DFT results

We ran DFT-PBEsol on a neutral Al interstitial in LaAl2Si2 (space group #164) (45-atom cell, chemical potentials of the pure elements) and found that its E_form is 0.4 eV.
We ran r²SCAN+D3(BJ) on Mo replacing Ga in beta-GaSe (space group #194) (1/16 substitution) (remark: doubtful) and found that its substitution energy is 3.1 eV.
When a (001)-oriented surface of RuSbAs (space group #14) (t_film = 11.4 Å) is calculated with DFT (LDA) (remark: doubtful: it includes the strain energy of another functional's geometry), the surface energy is 2.1 J/m2.
When a (010)-oriented surface of Cu2ZnSiSSe3 (space group #8) (t_film = 15.4 Å) is calculated with DFT-r2SCAN, the electron affinity is 4.1 eV.